Calculated properties

Task: estimate the PBE0-D3(BJ)/SMD//B3LYP-D4 with no outer waters result for the aqueous conversion of [FeI(H2O)5]⁺ (octahedral, quintet) to [FeI(H2O)4]⁺ (trigonal bipyramidal, quintet) (H₂O(l) used to balance the equation) (remark: not checked against measurements).
Answer: change in standard Gibbs free energy at 25 °C 5.7 kJ mol⁻¹

Q: What does ωB97M-V/SMD//B3LYP-D4 with no outer waters give for the aqueous conversion of [Fe(C2H3O2)(OH)(H2O)4] (octahedral, quintet, ligand bound by 1 carboxyl O) to [Fe(C2H3O2)(OH)(H2O)3] (trigonal bipyramidal, quintet, ligand bound by 1 carboxyl O) (balanced by liquid water; ligand, in any protonation state: acetate) (remark: not checked against measurements)?
A: The change in standard Gibbs free energy at 25 °C is -3.0 kJ mol⁻¹.

Task: estimate the r2SCAN-D4/SMD//B3LYP-D4 with no outer waters result for the aqueous conversion of [Cr(C4H3O6)(H2O)3] (octahedral, quartet, ligand bound by 1 alcohol O and 2 carboxyl O, protonated at alcohol O) to [Cr(C4H4O6)(OH)(H2O)3] (octahedral, quartet, ligand bound by 1 alcohol O and 1 carboxyl O, protonated at alcohol O and carboxyl O) (balanced by liquid water; ligand, in any protonation state: L-tartrate) (remark: not checked against measurements).
Answer: change in standard Gibbs free energy at 25 °C 34.5 kJ mol⁻¹

Q: What does PBE0-D3(BJ)/SMD//B3LYP-D4 with no outer waters give for the aqueous conversion of [Au(SO4)(OH)(H2O)2] (square planar, singlet, ligand bound by 1 sulfuryl O) to [Au(HSO4)(OH)2(H2O)] (square planar, singlet, ligand bound by 1 sulfuryl O, protonated at sulfuryl O) (balanced by liquid water; ligand, in any protonation state: sulfate) (remark: not checked against measurements)?
A: The change in standard Gibbs free energy at 25 °C is -2.7 kJ mol⁻¹.

Q: What does ωB97M-V/SMD//B3LYP-D4 with no outer waters give for the aqueous conversion of [Mg(C6H5O2)(H2O)4]⁺ (octahedral, singlet, ligand bound by 1 phenolic O and 1 phenolic OH, protonated at coordinated phenolic O) to [Mg(C6H5O2)(H2O)3]⁺ (trigonal bipyramidal, singlet, ligand bound by 1 phenolic O and 1 phenolic OH, protonated at coordinated phenolic O) (balanced by liquid water; ligand, in any protonation state: catecholate) (remark: not checked against measurements)?
A: The change in standard Gibbs free energy at 25 °C is 15.0 kJ mol⁻¹.

Task: estimate the r2SCAN-D4/SMD//B3LYP-D4 with no outer waters result for the aqueous conversion of [CrO3(C2H4O2)] (tetrahedral, singlet, ligand bound by 1 carboxyl O, protonated at carboxyl O) to [CrO2(C2H3O2)(OH)] (tetrahedral, singlet, ligand bound by 1 carboxyl O) (balanced by liquid water; ligand, in any protonation state: acetate) (remark: not checked against measurements).
Answer: change in standard Gibbs free energy at 25 °C 0.4 kJ mol⁻¹

Task: estimate the ωB97M-V/SMD//B3LYP-D4 with 12 explicit outer waters and a learned potential's vibrations result for the aqueous conversion of [MoO2(C3H2O4)(C3H3O4)(OH)]²⁻ (octahedral, singlet, ligand bound by 3 carboxyl O, protonated at carboxyl O) to [MoO2(C3H2O4)2]²⁻ (octahedral, singlet, ligand bound by 4 carboxyl O) (balanced by liquid water; ligand, in any protonation state: malonate) (remark: not checked against measurements; unsure by about 10 kJ/mol).
Answer: change in standard Gibbs free energy at 25 °C 5.0 kJ mol⁻¹

Task: estimate the ωB97M-V/SMD//B3LYP-D4 with 12 explicit outer waters and a learned potential's vibrations result for the aqueous conversion of [Pb(C2H4NO2)2] (pyramidal, with the ion at the apex, singlet, ligand bound by 2 amine N and 2 carboxyl O) to [Pb(C2H4NO2)2(H2O)] (square pyramidal, singlet, ligand bound by 2 amine N and 2 carboxyl O) (balanced by liquid water; ligand, in any protonation state: glycinate) (remark: not checked against measurements; unsure by about 10 kJ/mol).
Answer: change in standard Gibbs free energy at 25 °C 2.0 kJ mol⁻¹

Q: What does ωB97M-V/SMD//B3LYP-D4 with 12 explicit outer waters and a learned potential's vibrations give for the aqueous conversion of [Mn(C2O4)(OH)(H2O)3]⁻ (octahedral, sextet, ligand bound by 2 carboxyl O) to [Mn(C2O4)(OH)(H2O)2]⁻ (trigonal bipyramidal, sextet, ligand bound by 2 carboxyl O) (balanced by liquid water; ligand, in any protonation state: oxalate) (remark: not checked against measurements; unsure by about 10 kJ/mol)?
A: The change in standard Gibbs free energy at 25 °C is 39.0 kJ mol⁻¹.

Q: What does PBE0-D3(BJ)/SMD//B3LYP-D4 with no outer waters give for the aqueous conversion of [NbO(C2H3O2)(C2H4O2)(OH)2(H2O)] (distorted octahedral, singlet, ligand bound by 2 carboxyl O, protonated at carboxyl O) to [NbO(C2H3O2)(C2H4O2)(OH)2] (octahedral, singlet, ligand bound by 3 carboxyl O, protonated at carboxyl O) (balanced by liquid water; ligand, in any protonation state: acetate) (remark: not checked against measurements)?
A: The change in standard Gibbs free energy at 25 °C is 6.6 kJ mol⁻¹.

Task: estimate the LC-ωPBE-D3(BJ)/SMD//B3LYP-D4 with no outer waters result for the aqueous conversion of [Pb(C3H2O4)(OH)(H2O)2]⁻ (distorted seesaw, singlet, ligand bound by 1 carboxyl O) to [Pb(C3H2O4)(OH)(H2O)]⁻ (trigonal pyramidal, singlet, ligand bound by 1 carboxyl O) (balanced by liquid water; ligand, in any protonation state: malonate) (remark: not checked against measurements).
Answer: change in standard Gibbs free energy at 25 °C -3.3 kJ mol⁻¹

Task: estimate the PBE0-D3(BJ)/SMD//B3LYP-D4 with no outer waters result for the aqueous conversion of [Ge(C2H4O2)(OH)(H2O)]⁺ (distorted trigonal pyramidal, singlet, ligand bound by 1 carboxyl O, protonated at carboxyl O) to [Ge(C2H3O2)(H2O)2]⁺ (trigonal pyramidal, singlet, ligand bound by 1 carboxyl O) (balanced by liquid water; ligand, in any protonation state: acetate) (remark: not checked against measurements).
Answer: change in standard Gibbs free energy at 25 °C 11.4 kJ mol⁻¹

Q: What does PBE0-D3(BJ)/SMD//B3LYP-D4 with no outer waters give for the aqueous conversion of [Fe(C2H4NO2)(OH)(H2O)3] (octahedral, quintet, ligand bound by 1 amine N and 1 carboxyl O) to [Fe(C2H4NO2)(OH)(H2O)] (tetrahedral, quintet, ligand bound by 1 amine N and 1 carboxyl O) (balanced by liquid water; ligand, in any protonation state: glycinate) (remark: not checked against measurements)?
A: The change in standard Gibbs free energy at 25 °C is -3.1 kJ mol⁻¹.

Q: What does ωB97M-V/SMD//B3LYP-D4 with 12 explicit outer waters and a learned potential's vibrations give for the aqueous conversion of [Ti(C4H5O6)(OH)2(H2O)2]⁺ (octahedral, singlet, ligand bound by 1 alcohol O and 1 alcohol OH, protonated at carboxyl O ×2 and coordinated alcohol O) to [Ti(C4H5O6)(OH)2(H2O)3]⁺ (octahedral, singlet, ligand bound by 1 carboxyl O, protonated at alcohol O ×2 and carboxyl O) (balanced by liquid water; ligand, in any protonation state: L-tartrate) (remark: not checked against measurements; unsure by about 10 kJ/mol)?
A: The change in standard Gibbs free energy at 25 °C is 6.0 kJ mol⁻¹.

Task: estimate the PBE0-D3(BJ)/SMD//B3LYP-D4 with no outer waters result for the aqueous conversion of [Cu(C10H13N2O8)]⁻ (distorted octahedral, doublet, ligand bound by 2 amine N and 4 carboxyl O, protonated at carboxyl O) to [Cu(C10H13N2O8)(H2O)]⁻ (square pyramidal, doublet, ligand bound by 2 amine N and 2 carboxyl O, protonated at carboxyl O) (balanced by liquid water; ligand, in any protonation state: ethylenediaminetetraacetate) (remark: not checked against measurements).
Answer: change in standard Gibbs free energy at 25 °C 12.6 kJ mol⁻¹

Task: estimate the PBE0-D3(BJ)/SMD//B3LYP-D4 with no outer waters result for the aqueous conversion of [MoO3(C6H5O3)(H2O)]⁻ (distorted octahedral, singlet, ligand bound by 1 carbonyl O and 1 phenolic O) to [MoO3(C6H5O3)]⁻ (trigonal bipyramidal, singlet, ligand bound by 1 carbonyl O and 1 phenolic O) (balanced by liquid water; ligand, in any protonation state: maltolate) (remark: not checked against measurements).
Answer: change in standard Gibbs free energy at 25 °C -13.4 kJ mol⁻¹

Q: What does LC-ωPBE-D3(BJ)/SMD//B3LYP-D4 with no outer waters give for the aqueous conversion of [VO(C6H5O2)2(H2O)2]⁺ (distorted octahedral, singlet, ligand bound by 2 phenolic O and 1 phenolic OH, protonated at coordinated phenolic O and phenolic O) to [VO(C6H5O2)2(H2O)3]⁺ (octahedral, singlet, ligand bound by 2 phenolic O, protonated at phenolic O ×2) (balanced by liquid water; ligand, in any protonation state: catecholate) (remark: not checked against measurements)?
A: The change in standard Gibbs free energy at 25 °C is 29.9 kJ mol⁻¹.

Task: estimate the ωB97M-V/SMD//B3LYP-D4 with no outer waters result for the aqueous conversion of [Fe(C5H11NO2S)(OH)(H2O)4]²⁺ (octahedral, sextet, ligand bound by 1 carboxyl O, protonated at amine N) to [Fe(C5H10NO2S)(H2O)4]²⁺ (pentagonal bipyramidal, sextet, ligand bound by 1 amine N, 1 carboxyl O and 1 thioether S) (balanced by liquid water; ligand, in any protonation state: L-methioninate) (remark: not checked against measurements).
Answer: change in standard Gibbs free energy at 25 °C 21.5 kJ mol⁻¹

Q: What does r2SCAN-D4/SMD//B3LYP-D4 with no outer waters give for the aqueous conversion of [WO(C2H4NO2)(OH)2(H2O)] (distorted octahedral, doublet, ligand bound by 1 amine N and 1 carboxyl O) to [WO(C2H5NO2)(OH)3] (trigonal bipyramidal, doublet, ligand bound by 1 carboxyl O, protonated at amine N) (balanced by liquid water; ligand, in any protonation state: glycinate) (remark: not checked against measurements)?
A: The change in standard Gibbs free energy at 25 °C is -0.5 kJ mol⁻¹.

Q: What does r2SCAN-D4/SMD//B3LYP-D4 with no outer waters give for the aqueous conversion of [Ga(C2H3O2)3(H2O)3] (octahedral, singlet, ligand bound by 3 carboxyl O) to [Ga(C2H3O2)3(H2O)] (octahedral, singlet, ligand bound by 5 carboxyl O) (balanced by liquid water; ligand, in any protonation state: acetate) (remark: not checked against measurements)?
A: The change in standard Gibbs free energy at 25 °C is 8.6 kJ mol⁻¹.

Task: estimate the ωB97M-V/SMD//B3LYP-D4 with no outer waters result for the aqueous conversion of [Ti(C6H13NO3)(OH)2] (distorted octahedral, singlet, ligand bound by 2 alcohol O, 1 alcohol OH and 1 amine N, protonated at coordinated alcohol O) to [Ti(C6H12NO3)(OH)] (trigonal bipyramidal, singlet, ligand bound by 3 alcohol O and 1 amine N) (balanced by liquid water; ligand, in any protonation state: triethanolamine) (remark: not checked against measurements).
Answer: change in standard Gibbs free energy at 25 °C -15.5 kJ mol⁻¹

Task: estimate the r2SCAN-D4/SMD//B3LYP-D4 with no outer waters result for the aqueous conversion of [SbBr(OH)2(H2O)] (seesaw, singlet) to [SbBr(OH)2] (trigonal pyramidal, singlet) (H₂O(l) used to balance the equation) (remark: not checked against measurements).
Answer: change in standard Gibbs free energy at 25 °C -3.0 kJ mol⁻¹

Task: estimate the LC-ωPBE-D3(BJ)/SMD//B3LYP-D4 with no outer waters result for the aqueous conversion of [Fe(NO3)2(H2O)3] (pentagonal bipyramidal, quintet, ligand bound by 4 O) to [Fe(NO3)2(H2O)2] (octahedral, quintet, ligand bound by 4 O) (balanced by liquid water; ligand, in any protonation state: nitrate) (remark: not checked against measurements).
Answer: change in standard Gibbs free energy at 25 °C 14.3 kJ mol⁻¹

Q: What does r2SCAN-D4/SMD//B3LYP-D4 with no outer waters give for the aqueous conversion of [Pb(C3H4N2)2(H2O)4]²⁺ (distorted pentagonal pyramidal, singlet, ligand bound by 2 ring N, protonated at ring N ×2) to [Pb(C3H4N2)2(H2O)3]²⁺ (square pyramidal, singlet, ligand bound by 2 ring N, protonated at ring N ×2) (balanced by liquid water; ligand, in any protonation state: pyrazole) (remark: not checked against measurements)?
A: The change in standard Gibbs free energy at 25 °C is -9.8 kJ mol⁻¹.

Q: What does LC-ωPBE-D3(BJ)/SMD//B3LYP-D4 with no outer waters give for the aqueous conversion of [Ce(H2NSO3)(H2O)8]²⁺ (tricapped trigonal prismatic, doublet, ligand bound by 1 sulfuryl O) to [Ce(H2NSO3)(H2O)7]²⁺ (tricapped trigonal prismatic, doublet, ligand bound by 1 amide N and 1 sulfuryl O) (balanced by liquid water; ligand, in any protonation state: sulfamate) (remark: not checked against measurements)?
A: The change in standard Gibbs free energy at 25 °C is 2.4 kJ mol⁻¹.

Q: What does PBE0-D3(BJ)/SMD//B3LYP-D4 with no outer waters give for the aqueous conversion of [Cd(H2PO4)2(H2O)4] (octahedral, singlet, ligand bound by 2 phosphoryl O, protonated at phosphoryl O ×4) to [Cd(H2PO4)2(H2O)3] (trigonal bipyramidal, singlet, ligand bound by 2 phosphoryl O, protonated at phosphoryl O ×4) (balanced by liquid water; ligand, in any protonation state: phosphate) (remark: not checked against measurements)?
A: The change in standard Gibbs free energy at 25 °C is 6.0 kJ mol⁻¹.

Q: What does LC-ωPBE-D3(BJ)/SMD//B3LYP-D4 with no outer waters give for the aqueous conversion of [Ag(C3H2O4)2]³⁻ (linear, singlet, ligand bound by 2 carboxyl O) to [Ag(C3H2O4)2]³⁻ (T-shaped, singlet, ligand bound by 3 carboxyl O) (ligand, in any protonation state: malonate) (remark: not checked against measurements)?
A: The change in standard Gibbs free energy at 25 °C is 0.6 kJ mol⁻¹.

Task: estimate the LC-ωPBE-D3(BJ)/SMD//B3LYP-D4 with no outer waters result for the aqueous conversion of [Mn(CH2N5)(OH)(H2O)4] (distorted octahedral, sextet, ligand bound by 1 ring N) to [Mn(CH2N5)(OH)(H2O)3] (trigonal bipyramidal, sextet, ligand bound by 1 ring N) (balanced by liquid water; ligand, in any protonation state: 5-aminotetrazolate) (remark: not checked against measurements).
Answer: change in standard Gibbs free energy at 25 °C -14.5 kJ mol⁻¹

Q: What does r2SCAN-D4/SMD//B3LYP-D4 with no outer waters give for the aqueous conversion of [Cr(C2H7NO)(C2H8NO)(OH)(H2O)2]³⁺ (octahedral, quartet, ligand bound by 2 alcohol OH and 1 amine N, protonated at amine N and coordinated alcohol O ×2) to [Cr(C2H7NO)(C2H8NO)(OH)(H2O)3]³⁺ (octahedral, quartet, ligand bound by 1 alcohol OH and 1 amine N, protonated at alcohol O, amine N and coordinated alcohol O) (balanced by liquid water; ligand, in any protonation state: ethanolamine) (remark: not checked against measurements)?
A: The change in standard Gibbs free energy at 25 °C is 7.8 kJ mol⁻¹.

Task: estimate the r2SCAN-D4/SMD//B3LYP-D4 with no outer waters result for the aqueous conversion of [Ce(C2H6O7P2)(OH)(H2O)5]⁺ (dodecahedral, singlet, ligand bound by 2 phosphoryl O, protonated at alcohol O and phosphoryl O ×2) to [Ce(C2H5O7P2)(H2O)7]⁺ (tricapped trigonal prismatic, singlet, ligand bound by 2 phosphoryl O, protonated at alcohol O and phosphoryl O) (balanced by liquid water; ligand, in any protonation state: 1-hydroxyethane-1,1-diphosphonate) (remark: not checked against measurements).
Answer: change in standard Gibbs free energy at 25 °C 9.7 kJ mol⁻¹

Task: estimate the PBE0-D3(BJ)/SMD//B3LYP-D4 with no outer waters result for the aqueous conversion of [Co(C6H6NO6)(H2O)2]⁻ (distorted octahedral, quartet, ligand bound by 1 amine N and 3 carboxyl O) to [Co(C6H6NO6)(H2O)3]⁻ (capped octahedral, quartet, ligand bound by 1 amine N and 3 carboxyl O) (balanced by liquid water; ligand, in any protonation state: nitrilotriacetate) (remark: not checked against measurements).
Answer: change in standard Gibbs free energy at 25 °C 17.9 kJ mol⁻¹

Q: What does r2SCAN-D4/SMD//B3LYP-D4 with no outer waters give for the aqueous conversion of [TaO(C6H4NO2)(OH)3]⁻ (distorted octahedral, singlet, ligand bound by 1 carboxyl O and 1 ring N) to [Ta(C6H4NO2)(OH)5]⁻ (pentagonal bipyramidal, singlet, ligand bound by 1 carboxyl O and 1 ring N) (balanced by liquid water; ligand, in any protonation state: picolinate) (remark: not checked against measurements)?
A: The change in standard Gibbs free energy at 25 °C is 20.7 kJ mol⁻¹.